Compound  Space group  System  Theory  Remark  Result
NbMo3S8  P-6m2, No. 187  +3% equibiaxial strain in (0001)  PBE+D3(BJ)  doubtful  D(E) averaged from about 0.4 eV below to about 0.4 eV above EF 0.196 states/eV per atom
Co4GaGe3  Pmc21, No. 26  -  WC  -  D(E) averaged from about 0.4 eV below to about 0.4 eV above EF 0.844 states/eV per atom
VCo2PtSi2  P21/m  -  LDA  -  D(E) averaged from about 0.4 eV below to about 0.4 eV above EF 0.879 states/eV per atom
Y3Pd4  R-3, No. 148  under uniaxial strain of +1.5% in the [0001] direction  r2SCAN  -  D(E) averaged from about 0.4 eV below to about 0.4 eV above EF 0.495 states/eV per atom; strain energy per atom 1.331 meV atom⁻¹; uniaxial stress (tension positive) 1.394 GPa
HfZrV2S8  P2/m, No. 10  spin polarization neglected  PBEsol  doubtful  D(E) averaged from about 0.4 eV below to about 0.4 eV above EF 0.569 states/eV per atom
BaHfNi4Al6  P6/mmm, No. 191  -3% strain along [1-100], no Poisson relaxation  LDA  -  D(E) averaged from about 0.4 eV below to about 0.4 eV above EF 0.552 states/eV per atom
NaTaOH3  P-1, No. 2  -  r2SCAN  -  D(E) averaged from about 0.4 eV below to about 0.4 eV above EF 0.100 states/eV per atom
WTiRu2O8  P2/m  -  LAK  -  D(E) averaged from about 0.4 eV below to about 0.4 eV above EF 0.481 states/eV per atom
W3ReO12  Amm2, No. 38  -  PBE  -  D(E) averaged from about 0.4 eV below to about 0.4 eV above EF 0.138 states/eV per atom
WNbO4  P-421m  -  PBE  -  D(E) averaged from about 0.4 eV below to about 0.4 eV above EF 0.387 states/eV per atom
PtBiSb  R3, No. 146  -1% equibiaxial strain in (0001)  PBEsol  -  D(E) averaged from about 0.4 eV below to about 0.4 eV above EF 0.268 states/eV per atom; strain energy per atom 1.968 meV atom⁻¹; mean biaxial stress (tension positive) -1.467 GPa
Pt4S3Se2Te3  P3m1  -  LDA  -  D(E) averaged from about 0.4 eV below to about 0.4 eV above EF 0.556 states/eV per atom